Crystal & Space group & System & Functional & Remark & Work function [eV] \\
\hline
Sn5Se5S & C2/m & (100) surface, 12.2 Å film & WC & - & 5.08 \\
Zn$_{4}$Pt$_{5}$Fe & P4/mmm & (110) face, 6.0 Å slab & PBEsol & - & 4.94 \\
Sc$_{3}$GeS$_{2}$ & Immm & (001) face, 11.2 Å slab & r2SCAN & - & 2.63 \\
Ni$_{3}$CoFe$_{2}$ & P$\bar{3}$m1 & (10$\bar{1}$0) face, 8.5 Å slab & PBEsol & - & 4.71 \\
Zr$_{5}$Hf$_{4}$Mg & P4/mmm & (110) face, 8.9 Å slab & HSE06 & - & 3.67 \\
Ir$_{2}$FeTi$_{3}$ & P4/mmm & (101) face, 8.4 Å slab & r2SCAN & - & 3.72 \\
HfTiSe4 & C2/m & sheet, 2 layers & rev-vdW-DF2 & - & 5.53 \\
AlRh$_{5}$ & - & (101)-oriented film, roughly 11 Å in thickness, a {331} face of the cubic parent, outermost rhodium substituted with copper & r2SCAN & - & 4.57 \\
PtTaSe$_{5}$ & Cmcm & free-standing 2D crystal, number of layers: 2 & r²SCAN+D3(BJ) & - & 5.58 \\
AlW$_{4}$Ta$_{5}$ & P4/mmm & (110) face, 9.2 Å slab & r²SCAN+SOC & - & 4.90 \\
Sn$_{3}$Pt$_{2}$Sc$_{3}$ & P$\bar{6}$2m & (10$\bar{1}$0) face, 6.4 Å slab & HSE06 & - & 3.91 \\
Ir$_{2}$SrSi$_{2}$ & - & (100)-oriented film, ~8 Å thick, indexed on the ordered crystal's axes & r2SCAN & - & 3.75 \\
Al$_{4}$NiSc$_{2}$Ge$_{2}$ & I4/mmm & (101) face, 7.8 Å slab & vdW-DF3-opt1 & - & 4.29 \\
CoTe$_{2}$ & C2/m & (100) face, 9.6 Å slab & LDA & - & 4.95 \\
CaBa$_{5}$ & Amm2 & (010) face, 6.4 Å slab & HSE06 & - & 2.38 \\
WNbS$_{2}$Se$_{2}$ & C2/m & free-standing 2D crystal, 1 monolayer & r²SCAN+D3(BJ) & doubtful & 5.77 \\
Nb4GeC2Sb & P-6m2 & (11-20) surface, 6.5 Å film & HSE06 & - & 4.05 \\
Ru$_{3}$Ca$_{2}$O$_{8}$ & C2/m & (110) face, 5.0 Å slab & r2SCAN & - & 3.91 \\
FeTa & Pm$\bar{3}$m & (110) face, 4.3 Å slab & LDA & doubtful & 4.66 \\
Sc$_{2}$SbTe & R$\bar{3}$m & (11$\bar{2}$0) face, 8.2 Å slab & r²SCAN+SOC & - & 3.69 \\
V$_{4}$C$_{2}$PS & P$\bar{6}$m2 & (11$\bar{2}$0) face, 6.1 Å slab & PBEsol & - & 5.02 \\
Sc$_{3}$C & R$\bar{3}$m & (11$\bar{2}$0) face, 9.8 Å slab & r²SCAN+rVV10 & - & 3.12 \\
Ag$_{2}$CoSc$_{3}$ & Cmmm & (010) face, 6.8 Å slab & r2SCAN & - & 3.38 \\
Ti$_{4}$C$_{2}$O & C2/m & (001) face, 4.6 Å slab & BEEF-vdW & - & 4.77 \\